DFT results

BaTeCl (space group C2/m) by DFT-PBEsol -> calculated minimum direct band gap 1.571 eV
YbCuGe (space group #194) by PET-OMat-S (machine-learned potential) (remark: doubtful: it relaxed to a cell whose proportions differ from the given one's by over 8%) -> formation energy -0.67 eV/atom
CdHg$_{3}$S$_{2}$TeSe (space group #38) by Stillinger-Weber (force field) -> average volume per atom 27.8 Å3/atom
Pt3Ir2Al (space group Cmmm) by DFT-r2SCAN -> formation energy -0.28 eV/atom